Calculated properties

Within r2SCAN+rVV10, the band of the bend of OH bonded to Si (mixed with the bend of CH bonded to two C and Hf; Si-O stretch of O bonded to Hf and Si; the higher in wavenumber of 2 such; one mode per cell) at the reacting site after the step O-H* + Hf(MeCp)2Me(OMe) → O-Hf(MeCp)2(OMe)* + CH4 on (101)-oriented alpha-cristobalite SiO$_2$ with 4.9 Q3 Si-OH surface sites per nm² (slab model with a cell area of 1.6 nm²) (remark: the product may have lower forms) is found to have a share of the named motion in the band of 37 %.
Within LAK with a full core hole on r2SCAN geometries, an O atom (neighbours Zn at 1.92 Å (which has 4 O), Zn at 1.92 Å (4 O), Zn at 2.01 Å (4 O), Zn at 2.20 Å (4 O)) in amorphous InZnO_x (In/Zn = 1/2) (quenched structure 3, no defects, broadening of 1 eV, energy axis shifted so the ZnO peak matches experiment) (remark: such values missed their lab check; a learned potential made the glass) is found to have an onset of the O K-edge absorption (where the cross-section reaches 0.25 Mb) of 531.75 eV, a centroid of the O K-edge absorption (over 528 to 548 eV) of 538.65 eV and a peak energy of the O K-edge absorption (the only peak) of 534.3 eV.